Computed values

Within B2GP-PLYP-D3(BJ)//ωB97X-D3(BJ), the gas-phase ion-pair formation e⁻ + ScEt2(OH) → ScEt(OH)⁺ + C2H5⁻ + e⁻ (remark: not checked against measurements) is found to have a thermodynamic threshold (T = 0 K) of 8.77 eV.

the gas-phase dissociative ionization TiCl3(hfac) + e⁻ → TiCl3 + hfac⁺ (rearranged) + 2 e⁻ (hfac: hexafluoroacetylacetonato) was studied in r2SCAN-D4//ωB97X-D3(BJ) (remark: not checked against measurements), where its thermodynamic threshold (T = 0 K) equals 14.09 eV.

the gas-phase dissociative ionization e⁻ + LaCp2(SH) → LaCp2 + SH⁺ + 2 e⁻ was studied in B2GP-PLYP-D3(BJ)//ωB97X-D3(BJ) (remark: not checked against measurements), where its thermodynamic threshold (T = 0 K) equals 14.40 eV.

the gas-phase dissociative ionization e⁻ + ScCl2(NEtMe) → ScCl2⁺ + NEtMe + 2 e⁻ was studied in CCSD(T)//ωB97X-D3(BJ) (remark: not checked against measurements), where its thermodynamic threshold (T = 0 K) equals 11.22 eV.

Within CCSD(T)//ωB97X-D3(BJ), the gas-phase dissociative ionization e⁻ + VCl3(OEt) → VCl3 + OEt⁺ (rearranged) + 2 e⁻ (remark: not checked against measurements; some of this molecule's thresholds have a large triples correction) is found to have a thermodynamic threshold (T = 0 K) of 9.93 eV.

Within PBE0-D3(BJ)//ωB97X-D3(BJ), the gas-phase dissociative ionization e⁻ + YCp2(SH) → YCp2 + SH⁺ + 2 e⁻ (remark: not checked against measurements) is found to have a thermodynamic threshold (T = 0 K) of 14.57 eV.

the gas-phase dissociative ionization e⁻ + PH2(NMe2) → PH2 + NMe2⁺ (rearranged) + 2 e⁻ was studied in B2GP-PLYP-D3(BJ)//ωB97X-D3(BJ) (remark: not checked against measurements), where its thermodynamic threshold (T = 0 K) equals 8.49 eV.

gas-phase dissociative electron capture by [LaCl3(thf)] producing a free Cl atom and [LaCl2(thf)]⁻ in the form of a weakly bound ion–molecule complex (thf: tetrahydrofuran) was studied in PBE0-D3(BJ)//ωB97X-D3(BJ) (remark: not checked against measurements), where its thermodynamic threshold (T = 0 K) equals 5.18 eV.

Within CCSD(T)//ωB97X-D3(BJ), the gas-phase ion-pair formation e⁻ + La(SiMe3)Cl2 → LaCl2⁻ + SiMe3⁺ + e⁻ (remark: not checked against measurements) is found to have a thermodynamic threshold (T = 0 K) of 7.18 eV.

Within PBE0-D3(BJ)//ωB97X-D3(BJ), the process BCl2(NiPr2)(g) + e⁻ → BCl(NiPr2)(g) + Cl⁺(g) + 2e⁻ (remark: not checked against measurements) is found to have a thermodynamic threshold (T = 0 K) of 17.94 eV.

Within CCSD(T)//ωB97X-D3(BJ), the gas-phase dissociative electron attachment e⁻ + Zr(NMe2)2 → Zr(NMe2)⁻ + NMe2 (remark: not checked against measurements; a ground state's spin is unsure) is found to have a thermodynamic threshold (T = 0 K) of 3.42 eV.

the gas-phase ion-pair formation e⁻ + GeMe3(NCO) → GeMe3⁺ + NCO⁻ + e⁻ was studied in CCSD(T)//ωB97X-D3(BJ) (remark: not checked against measurements), where its thermodynamic threshold (T = 0 K) equals 7.37 eV.